Simulation summary

Q: What does PBE give for CdZrCSe in P3m1 (under uniaxial strain of +2% in the [0001] direction)?
A: The energy difference ΔE with respect to the unstrained lattice is 0.848 meV atom⁻¹ and the applied uniaxial stress (σ > 0 for tension) is 0.717 GPa.

Q: What does PBE give for beta-yttrium disilicate (under uniaxial strain of +1.6% in the [001] direction)?
A: The energy difference ΔE with respect to the unstrained lattice is 1.192 meV atom⁻¹ and the applied uniaxial stress (σ > 0 for tension) is 1.943 GPa.

Q: What does MACE-MPA-0 (machine-learned potential) give for palmierite-type Sr₃P₂O₈ (+0.8% (0001) biaxial strain)?
A: The energy difference ΔE with respect to the unstrained lattice is 0.881 meV atom⁻¹ and the average in-plane stress (tensile positive) is 1.318 GPa.

Q: What does SevenNet-0+D3(BJ) (machine-learned potential) give for Sb₂OSe₂ in P4/nmm (under uniaxial strain of -3% in the [100] direction, other dimensions fixed)?
A: The energy difference ΔE with respect to the unstrained lattice is 7.024 meV atom⁻¹ and the applied uniaxial stress (σ > 0 for tension) is -3.438 GPa.

Q: What does Stillinger-Weber (force field) give for Cd8Se5Te3 in P3m1 (-2% biaxial strain in the (0001) plane)?
A: The energy difference ΔE with respect to the unstrained lattice is 7.242 meV atom⁻¹ and the average in-plane stress (tensile positive) is -1.949 GPa.

Task: estimate the Stillinger-Weber (force field) result for Zn6S2Se3Te in Cm (-2.4% uniaxial strain along [010]).
Answer: energy difference ΔE with respect to the unstrained lattice 3.977 meV atom⁻¹ and applied uniaxial stress (σ > 0 for tension) -2.311 GPa

Task: estimate the PBE result for W₃MoO₁₂ in P4 (under uniaxial strain of +2% in the [001] direction).
Answer: energy difference ΔE with respect to the unstrained lattice 1.681 meV atom⁻¹ and applied uniaxial stress (σ > 0 for tension) 1.506 GPa

Q: What does Stillinger-Weber (force field) give for Hg₂Zn₄Se₃Te₃ in P3m1 (shear strain of +2.25% between the [112̄0] and [0001] directions)?
A: The energy difference ΔE with respect to the unstrained lattice is 0.865 meV atom⁻¹ and the shearing stress is 0.461 GPa.

Task: estimate the SevenNet-0 (machine-learned potential) result for a sheet of IrRuCl6 (+2% uniaxial strain along a shortest lattice vector).
Answer: energy difference ΔE with respect to the unstrained lattice 1.025 meV atom⁻¹ and uniaxial stress (tension positive) 0.399 N/m

Q: What does MACE-MPA-0 (machine-learned potential) give for InGa₃Al₂N₆ in Cm (under uniaxial strain of +2% in the [100] direction)?
A: The energy difference ΔE with respect to the unstrained lattice is 3.702 meV atom⁻¹ and the applied uniaxial stress (σ > 0 for tension) is 4.938 GPa.

Task: estimate the PET-OMat-S (machine-learned potential) result for RuRhCo₂ in C2/m (+1% (100) biaxial strain).
Answer: energy difference ΔE with respect to the unstrained lattice 3.362 meV atom⁻¹ and average in-plane stress (tensile positive) 4.203 GPa

Q: What does SevenNet-l3i5 (machine-learned potential) give for TlIn₂P₃ in P3m1 (under uniaxial strain of +1.5% in the [11̄00] direction)?
A: The energy difference ΔE with respect to the unstrained lattice is 1.492 meV atom⁻¹ and the applied uniaxial stress (σ > 0 for tension) is 1.168 GPa.

Task: estimate the PET-MAD-S 1.6+D3(BJ) (machine-learned potential) result for W₃MoS₈ in Imm2 (shear strain of +1.5% between the [100] and [010] directions).
Answer: energy difference ΔE with respect to the unstrained lattice 0.197 meV atom⁻¹ and shearing stress 0.229 GPa

Task: estimate the PET-OMat-S+D3(BJ) (machine-learned potential) result for In8P3As5 in Pm (+1% biaxial strain in the (001) plane).
Answer: energy difference ΔE with respect to the unstrained lattice 2.031 meV atom⁻¹ and average in-plane stress (tensile positive) 1.159 GPa

Q: What does PBE give for TaSi₇C₈ in R3m (under uniaxial strain of +1.6% in the [0001] direction)?
A: The energy difference ΔE with respect to the unstrained lattice is 4.034 meV atom⁻¹ and the applied uniaxial stress (σ > 0 for tension) is 7.411 GPa.

Task: estimate the MACE-MPA-0 (machine-learned potential) result for Sc₃NiSi₃ in C2/m (-4.5% (001) biaxial strain).
Answer: energy difference ΔE with respect to the unstrained lattice 45.88 meV atom⁻¹ and average in-plane stress (tensile positive) -10.43 GPa

Q: What does GFN1-xTB (tight binding) give for Si9C in Imm2 (+6.75% shear strain between [001] and [010])?
A: The energy difference ΔE with respect to the unstrained lattice is 18.66 meV atom⁻¹ and the shearing stress is 4.538 GPa.

Q: What does PBE give for cotunnite hafnium oxide in Pnma (+2% (010) biaxial strain)?
A: The energy difference ΔE with respect to the unstrained lattice is 11.10 meV atom⁻¹ and the average in-plane stress (tensile positive) is 8.938 GPa.

Q: What does rigid-ion Morse (force field) give for zinc metastannate in R32 ((0001) in-plane biaxial strain of +2%, no out-of-plane cell relaxation)?
A: The energy difference ΔE with respect to the unstrained lattice is 9.909 meV atom⁻¹ and the average in-plane stress (tensile positive) is 6.712 GPa.

Q: What does PBEsol+U give for Ba2TiSnO6 in Amm2 (+2.4% uniaxial strain along [001])?
A: The energy difference ΔE with respect to the unstrained lattice is 4.828 meV atom⁻¹ and the applied uniaxial stress (σ > 0 for tension) is 4.613 GPa.

Task: estimate the PBE result for K₂Ag₂SeTe in P4mm (under uniaxial strain of +2.4% in the [001] direction).
Answer: energy difference ΔE with respect to the unstrained lattice 1.289 meV atom⁻¹ and applied uniaxial stress (σ > 0 for tension) 0.560 GPa

Q: What does MACE-MPA-0 (machine-learned potential) give for ThCr2Si2-type BaNi₂As₂ (under uniaxial strain of +2% in the [001] direction)?
A: The energy difference ΔE with respect to the unstrained lattice is 0.828 meV atom⁻¹ and the applied uniaxial stress (σ > 0 for tension) is 0.603 GPa.

Q: What does PET-MAD-S 1.6 (machine-learned potential) give for a free-standing 2D crystal of boron nitride (uniaxial strain ε_xx = +1.2%, x ∥ shortest lattice vector)?
A: The energy difference ΔE with respect to the unstrained lattice is 3.036 meV atom⁻¹ and the uniaxial stress (tension positive) is 2.910 N/m.

Q: What does MACE-MPA-0 (machine-learned potential) give for TiCrCSi in R3m (under uniaxial strain of -4.5% in the [0001] direction)?
A: The energy difference ΔE with respect to the unstrained lattice is 18.14 meV atom⁻¹ and the applied uniaxial stress (σ > 0 for tension) is -9.977 GPa.